Computed values

anatase TiO2 with 1 C for Ti in 8 formula units, stress-free, space group P1; HSE06 on r2SCAN+rVV10 geometries (remark: not checked against measurements); calculated band gap 3.63 eV
In,Nb-codoped polar orthorhombic HfO2 (Pca2₁) with 12.5% In and 12.5% Nb on the cation sites, all stresses relaxed to zero, one SQS model Hf24In4Nb4O64, homogeneous (not domain-wall) switching with polar and spacer layers swapped; DFT (PBEsol) (remark: not checked against measurements); switching barrier 55.3 meV per formula unit; energy of the reversed state relative to the start, with the dopants left in place 0.7 meV per formula unit; spontaneous polarization (half the charge switched along c) 53.8 μC/cm²
WSi2 (tungsten disilicide) (I4/mmm, No. 139), tungsten vacancy migration, self-diffusion, μ limits set by elemental reference phases or by vacancy formation energy reaching zero, no competing compounds included; DFT (r2SCAN) (remark: this method missed its lab check; may not be converged with the cell's size; a structure wasn't relaxed in its final electronic state; diffusion in real samples may be far faster); activation energy of diffusion with equilibrium vacancies (W-rich) 10.44 eV; activation energy of diffusion with equilibrium vacancies (Si-rich) 9.51 eV
amorphous Ga-Zn oxide (Ga:Zn = 2:1), O atom (bonded to 2 Ga and 2 Zn; 3.51 Å from the defect) at an O vacancy holding one H (charge -1; as H on metal; the missing O was bonded to 2 Ga and 2 Zn; nearest metals Ga at 1.1 Å, Ga at 1.7 Å, Zn at 2.5 Å, Ga at 3.2 Å and Zn at 3.4 Å); DFT (r2SCAN) (remark: not checked against measurements; a learned potential made the glass; metals trap two of the electrons, and in HSE06 such forms are almost never as stable as charge +1; includes a lasting rearrangement of the glass; without the cell's charged background, about 0.2 eV higher per unit of positive charge; with the core hole its sign may differ); initial-state O 1s binding-energy shift (relative to its element's mean in the defect-free film) -0.08 eV; initial-state O 1s binding-energy shift (relative to the same atom without the defect) -0.25 eV